Simulation summary

| compound | space group | system | theory | result |
|---|---|---|---|---|
| LiC2O2 | No. 12 | H_{i} defect | HSE06 hybrid DFT | trap level E_t − E_v (+1/-1) 2.03 eV; trap depth E_c − E_t (+1/-1) 1.67 eV |
| BST 50/50(100) surface | No. 107 | terminated by a half-occupied layer of O over BaSrTi2O2 | r2SCAN meta-GGA | outward shift δz of outer O atoms with respect to mid-slab -0.29 Å |